Calculated properties

Crystal  Case  Theory  Remark  Result
an isolated pair of neutral Rb and Te atoms  lowest electronic state found, spin-unrestricted  scalar-relativistic LDA  unlike r2SCAN's  difference between the numbers of majority- and minority-spin electrons at 0.35 Å 1; difference between the numbers of majority- and minority-spin electrons at 0.5 Å 3
isolated N⁰–Mo⁰ atom pair  lowest state identified, spin-unrestricted SCF  scalar-relativistic r2SCAN  -  difference between the numbers of majority- and minority-spin electrons at 0.45 Å 1; difference between the numbers of majority- and minority-spin electrons at 0.5 Å 1; difference between the numbers of majority- and minority-spin electrons at 0.6 Å 1; difference between the numbers of majority- and minority-spin electrons at 0.8 Å 1; difference between the numbers of majority- and minority-spin electrons at 0.9 Å 3; difference between the numbers of majority- and minority-spin electrons at 1 Å 3
isolated Zn⁰–Rh⁰ atom pair  lowest state identified, spin-unrestricted SCF  scalar-relativistic r2SCAN  -  difference between the numbers of majority- and minority-spin electrons at 0.7 Å 1; difference between the numbers of majority- and minority-spin electrons at 0.8 Å 1; difference between the numbers of majority- and minority-spin electrons at 0.9 Å 1; difference between the numbers of majority- and minority-spin electrons at 1 Å 1; difference between the numbers of majority- and minority-spin electrons at 1.1 Å 1; difference between the numbers of majority- and minority-spin electrons at 1.2 Å 1
an isolated pair of neutral Br and Lu atoms  lowest electronic state found, spin-unrestricted  scalar-relativistic r2SCAN  -  difference between the numbers of majority- and minority-spin electrons at 1.8 Å 0.00; difference between the numbers of majority- and minority-spin electrons at 2 Å 0.00; difference between the numbers of majority- and minority-spin electrons at 2.2 Å 0.00